First-principles data

crystal	space group	case	theory	remark	result
LiVO5Te	P2_12_12_1	Si substituting for vanadium (Si(V)), in the growth environment that most promotes this defect	r²SCAN with HSE06 band edges	-	E_form (EF at midgap) 1.62 eV
PdAu2Bi2Sb2	C2/m	-	r²SCAN+rVV10	-	EFG asymmetry parameter η at the Pd site 0.33; electric field gradient Vzz at Au 13.9 ×10²¹ V/m²; EFG asymmetry parameter η at the Au site 0.26
ordered Ga0.5Al0.5P	R3m	Al self-interstitial (Al(i)), in the growth environment that most promotes this defect	r²SCAN with HSE06 band edges	further charges may be stable	defect formation energy at the valence band maximum (q = +1) 1.87 eV
antiperovskite TlSm3C	-	hole transport	HSE	-	Seebeck coefficient at 300 K and a carrier concentration of 1e+18 cm⁻³ -5 uV/K; Seebeck coefficient at 300 K and a carrier concentration of 1e+19 cm⁻³ 3 uV/K; Seebeck coefficient at 300 K and a carrier concentration of 1e+20 cm⁻³ 74 uV/K; Seebeck coefficient at 300 K and a carrier concentration of 1e+21 cm⁻³ 59 uV/K
Bi2Ge3S6	C2/m	CB electrons	HSE06 + SOC	-	maximum power factor divided by relaxation time at 300 K with a Seebeck coefficient magnitude of at least 100 μV/K 2.2 ×10¹⁰ W/(m K² s); maximum power factor divided by relaxation time at 600 K with a Seebeck coefficient magnitude of at least 100 μV/K 4.6 ×10¹⁰ W/(m K² s); maximum power factor divided by relaxation time at 900 K with a Seebeck coefficient magnitude of at least 100 μV/K 16 ×10¹⁰ W/(m K² s)
GaN channel with an amorphous Sc0.9Ga0.1O1.5 dielectric	-	-	r²SCAN	a learned potential made the glass	gate insulator density ρ_ins 3.797 g/cm^3; high-frequency dielectric constant of the insulator 4.108
Ga5IrSc	P4/mmm	-	r²SCAN	-	electric field gradient Vzz at Ir 6.17 ×10²¹ V/m²; EFG asymmetry parameter η at the Ir site 0.00
Hf2Fe2Ir2GaAl	P-4m2	193Ir Mössbauer spectrum	r²SCAN	-	electric quadrupole splitting at the iridium nucleus -0.30 mm/s; electric field gradient Vzz at Ir -1.74 ×10²¹ V/m²; EFG asymmetry parameter η at the Ir site 0.89
NbTiZr	I2_12_12_1	-	r²SCAN	-	calculated band gap 0.0 eV
InAu2Mg	P2/m	197Au Mössbauer parameters	r²SCAN	-	electric quadrupole splitting at the gold nucleus -0.91 mm/s; electric field gradient Vzz at Au -8.55 ×10²¹ V/m²; EFG asymmetry parameter η at the Au site 0.02
Ir2VTa5	P-4m2	-	r²SCAN	-	electric field gradient Vzz at Ir 5.09 ×10²¹ V/m²; EFG asymmetry parameter η at the Ir site 0.11
Au2Ag5Pd5	C2/m	197Au Mössbauer parameters	r²SCAN	-	electric quadrupole splitting at the gold nucleus -0.49 mm/s; electric field gradient Vzz at Au -4.39 ×10²¹ V/m²; EFG asymmetry parameter η at the Au site 0.54
BiPrO2Cl2	P4mm	-	HSE	4f levels left out	calculated Eg^SOC 3.19 eV; calculated lowest direct energy gap with spin–orbit effects 3.47 eV
AlScTeO6	P-31c	Sc vacancy (VSc), in the growth environment that most promotes this defect	r²SCAN with HSE06 band edges	-	defect formation energy at the valence band maximum (q = +3) 5.10 eV
SnNpLiCl6	P-31c	-	r²SCAN+rVV10 shifted to the HSE06 gap	-	no(589 nm) 1.94; n (E ∥ c, λ = 589 nm) 1.92
Ag2Ga2Se3S	C2	-	GW (G₀W₀@r²SCAN)	-	calculated Eg (direct) 1.91 eV; calculated Eg^SOC 1.89 eV; calculated lowest direct energy gap with spin–orbit effects 1.89 eV
HgCsTe2	Cccm	-	r²SCAN+rVV10	-	magnitude of the Hg quadrupole coupling constant 60.3 MHz; highest nuclear quadrupole resonance frequency of mercury 31.5 MHz
lanthanum tantalate	Cmc2_1	Zr substituting for La (ZrLa), in the growth environment that most promotes this defect	r²SCAN with HSE06 band edges	The perfect crystal gains by a distortion that a defect or a carrier set off in another calculation, so it is probably unstable at 0 K, and these numbers are for the undistorted form	E_form (EF at midgap) -1.08 eV
tetragonal double perovskite barium yttrium tantalate	-	W substituting for Ta (WTa)	r²SCAN with HSE06 band edges	further charges may be stable	ε(0/1+) − Ev 4.04 eV; donor ionization energy (0/1+) 1.02 eV; acceptor ionization energy (1-/0) 4.44 eV; Ec − ε(1-/0) 0.62 eV; ε(2-/1-) − Ev 4.85 eV; Ec − ε(2-/1-) 0.21 eV
Ca4IrPt	C2/c	193Ir Mössbauer spectrum	r²SCAN	-	electric quadrupole splitting at the iridium nucleus -4.73 mm/s; electric field gradient Vzz at Ir -30.4 ×10²¹ V/m²; EFG asymmetry parameter η at the Ir site 0.21
Pt5Rh5Co2	C2/m	-	r²SCAN + SOC	-	orbital moment μL of Co for spins parallel to [1 0 0.90] 0.066 μB; orbital moment μL of Co for b-axis magnetisation 0.077 μB
IrNi2Sr2	C2/c	-	r²SCAN	-	electric field gradient Vzz at Ir -8.09 ×10²¹ V/m²; EFG asymmetry parameter η at the Ir site 0.41; magnitude of the Ir quadrupole coupling constant 160 MHz; highest nuclear quadrupole resonance frequency of iridium 82.0 MHz
SnPtRh2	P4/mmm	-	r²SCAN	-	electric field gradient Vzz at Pt -9.92 ×10²¹ V/m²; EFG asymmetry parameter η at the Pt site 0.00
In4CdP4S	R3m	-	HSE06 + SOC	-	ni at 600 K 4.9e+13 cm⁻³
Au4VHf	P4/mmm	-	r²SCAN	-	EFG asymmetry parameter η at the V site 0.42
CrMn3La3SrO12	R3	-	r²SCAN + SOC	-	MAE density 0.026 MJ/m³; magnetocrystalline anisotropy energy 0.0094 meV per magnetic atom
Cu5Au2Al2	C2/m	-	r²SCAN	-	electric field gradient Vzz at Au -11.1 ×10²¹ V/m²; EFG asymmetry parameter η at the Au site 0.32; magnitude of the Au quadrupole coupling constant 147 MHz; highest nuclear quadrupole resonance frequency of gold 74.7 MHz
Ga3FeSc4	P4/mmm	-	r²SCAN	-	bulk modulus divided by modulus of rigidity 2.04
low-temperature libethenite (copper hydroxyphosphate)	-	at 300 kelvin	r²SCAN	-	heat-carrier mean free path (median) 4.6 nm; median relaxation time τ of the heat carriers 1.8 ps
AuCuYGe2	I-4m2	197Au Mössbauer parameters	r²SCAN	-	electric quadrupole splitting at the gold nucleus -0.75 mm/s; electric field gradient Vzz at Au -7.09 ×10²¹ V/m²; EFG asymmetry parameter η at the Au site 0.00
orthorhombic disilicon dinitride oxide	Cmc2_1	N-vacancy-assisted migration of N-site S, +2 charge state	r²SCAN	r2SCAN's barrier changed by -0.34 eV from the smaller supercell to the larger, so it may not be converged in the cell's size; Of the many placings with an O atom on a site of N, only 15 close ones were among the starts	ΔEm ([0 0 1] direction) 5.12 eV; energy at the top of the highest solute-atom jump 4.71 eV; upper limit of the migration energy within the (1 0 0) plane 5.41 eV; upper bound for the barrier height of long-range 3-D migration 8.05 eV
4H-gallium selenide	-	CB electrons	r²SCAN + SOC	-	(S²σ/τ)_max at T = 300 K 18 ×10¹⁰ W/(m K² s); (S²σ/τ)_max at T = 600 K 53 ×10¹⁰ W/(m K² s); (S²σ/τ)_max at T = 900 K 92 ×10¹⁰ W/(m K² s)